Computed values

Calculations on ZnFe$_2$La$_6$ (Immm) with r²SCAN yield a product of resistivity and electron mean free path along the least favourable axis of 43.1 ×10⁻¹⁶ Ω m² and a current spin polarization of 14 %.

Calculations on CuK$_2$CsO$_2$ (I4/mmm) with r²SCAN yield a conduction-band effective mass of 0.89 m_0.

Calculations on NpLiCsTe3 (#63) with r²SCAN+rVV10 yield a net magnetization of 0.00 μB per atom.

Calculations on In4GaBi (Immm) with r²SCAN yield an abs. cross section per particle volume (small sphere in water, 400–700 nm) of 6.1 μm²/μm³ and an abs. cross section per particle volume (small sphere in water, 700–1350 nm) of 1.7 μm²/μm³.